Computed values

| compound | symmetry | case | method | remark | result |
|---|---|---|---|---|---|
| CuInHfO4 | Pmc21 | La substituting for Hf, 1 in 4 | HSE06 | - | DOS near EF (about ±0.4 eV) 0.110 states/eV per atom |
| TaNb2Ru5 | Pbam | - | r²SCAN+SOC | - | DOS near EF (about ±0.4 eV) 0.507 states/eV per atom |
| PtTe | R3̄m, no. 166 | I dopant on a Te site, 1/26 substitution | HISS | - | DOS near EF (about ±0.4 eV) 0.342 states/eV per atom |
| InLa₁₄Sn | P4/mmm, no. 123 | neutral La vacancy (site 1 of 5), 32-atom host supercell | r2SCAN | - | DOS near EF (about ±0.4 eV) 1.366 states/eV per atom |
| CN₄NbZr₄ | R3̄m, no. 166 | neutral B interstitial, 30-atom host supercell | AM05 | - | DOS near EF (about ±0.4 eV) 0.319 states/eV per atom |
| Ga₄Mg₃Zn | P1̄, no. 2 | neutral Ga on the Zn site, 32-atom host supercell | HSE06 | - | DOS near EF (about ±0.4 eV) 0.311 states/eV per atom |
| Ge₃Nb₂Si₃Ti | C2, no. 5 | - | r2SCAN | - | DOS near EF (about ±0.4 eV) 0.283 states/eV per atom; modulus of rigidity (Hill average) 129.4 GPa; Young's modulus (Voigt–Reuss–Hill average) 305.0 GPa; formation energy referenced to the C222 phases of TiNb₂Ge₆ and TiNb₂Si₆ 23.69 meV atom⁻¹; Poisson's ratio (Hill) 0.179; longitudinal wave velocity of the polycrystalline aggregate 7.128 km s⁻¹ |
| HfFeP | Pnma | - | HSE06 | - | DOS near EF (about ±0.4 eV) 0.465 states/eV per atom |
| Ca3PdGa3Ge2 | P31m | - | HSE06 | - | DOS near EF (about ±0.4 eV) 0.286 states/eV per atom |
| Al₇Ti₃ | P1̄, no. 2 | neutral Al vacancy (site 1 of 4), 30-atom host supercell | OFR2 | - | DOS near EF (about ±0.4 eV) 0.475 states/eV per atom |
| HfZr3NbN5 | I4mm | - | r2SCAN | doubtful | DOS near EF (about ±0.4 eV) 0.343 states/eV per atom |
| HfPtRhZn | I4̄m2, no. 119 | Ga dopant on a Pt site, 1/8 substitution | PBEsol | - | DOS near EF (about ±0.4 eV) 0.362 states/eV per atom |
| AlCr₄Te₈ | F4̄3m, no. 216 | neutral Te vacancy (3-fold site), 26-atom host supercell | rVV10 | - | DOS near EF (about ±0.4 eV) 0.299 states/eV per atom; spin polarisation in the vicinity of the Fermi level 72.81 %; M_tot per cell 23.98 μ_B; maximum site-projected spin moment 3.292 μ_B |
| Ti4SiC2Sb | P-6m2 | neutral Sb vacancy, 32-atom cell | PBEsol | - | DOS near EF (about ±0.4 eV) 0.518 states/eV per atom |
| LaAg2O4 | C2/c | - | LDA | - | DOS near EF (about ±0.4 eV) 0.484 states/eV per atom |
| C₅MoTiZr₃ | Cm, no. 8 | neutral Ti on the Zr site (site 3 of 3), 30-atom host supercell | PBEsol | doubtful: the cells may differ in a second way, such as a distortion that only some of them made, so their differences needn't come from the stated change | DOS near EF (about ±0.4 eV) 0.241 states/eV per atom |
| Ba₃O₉Ru₂Zr | P6₃/mmc, no. 194 | Mn dopant on a Ru site, 1/4 substitution | r²SCAN+rVV10 | doubtful: the cells may be in different spin or electronic states, so their differences needn't come from the stated change | DOS near EF (about ±0.4 eV) 0.251 states/eV per atom |
| La₃ScZn₄ | P4/mmm, no. 123 | - | HISS | - | DOS near EF (about ±0.4 eV) 0.790 states/eV per atom |
| Ge₃HfPd₃Sc₂ | Amm2, no. 38 | neutral Ge vacancy (next to 2 Hf, 3 Pd and 4 Sc), 36-atom host supercell | BLYP | - | DOS near EF (about ±0.4 eV) 0.573 states/eV per atom |
| Au₃Sb₂Sn | Fmmm, no. 69 | - | TM | - | DOS near EF (about ±0.4 eV) 0.425 states/eV per atom |
| In₃Ti₅ | Cmmm, no. 65 | - | rMS-RPBEl | - | DOS near EF (about ±0.4 eV) 1.163 states/eV per atom |
| S₄V₅ | I4/m, no. 87 | - | optB88-vdW | - | DOS near EF (about ±0.4 eV) 0.647 states/eV per atom |
| Hf₃Mn₈Nb | P3m1, no. 156 | Mo dopant on a Hf site (next to 1 Hf, 12 Mn and 3 Nb), 1/9 substitution | rev-vdW-DF2 | - | DOS near EF (about ±0.4 eV) 1.389 states/eV per atom; spin polarisation in the vicinity of the Fermi level 1.79 %; maximum site-projected spin moment 0.394 μ_B |
| AlPd | P2₁3, no. 198 | Fe dopant on an Al site, 1/16 substitution | r²SCAN+rVV10 | - | DOS near EF (about ±0.4 eV) 0.282 states/eV per atom; spin polarisation in the vicinity of the Fermi level 1.99 %; M_tot per cell 3.966 μ_B; maximum site-projected spin moment 3.487 μ_B |